First-principles data

crystal	symmetry	case	theory	remark	result
monoclinic Ca2Pd2Au3 (001) surface	C2/m, no. 12	12.8 Å film	SevenNet-l3i5 (machine-learned potential)	-	surface energy γ 0.7 J/m2
Y3MnAl3Ge2	P-62m	(10-10) surface, 17.9 Å film	DFT (r2SCAN)	not the ground state	density of states N(E) averaged over approximately EF ± 0.2 eV 0.426 states/eV per atom; maximum site-projected spin moment 3.215 μB
cubic ThRhSb (110) surface	F-43m, no. 216	4.7 Å film	DFT (r2SCAN)	-	mean nearest-neighbor separation 2.586 angstrom; geometric slab thickness excluding atomic radii 2.644 angstrom
orthorhombic Sc2S2Te (010) surface	Immm, no. 71	12.6 Å film	HISS	-	ionization potential (IP) 6.1 eV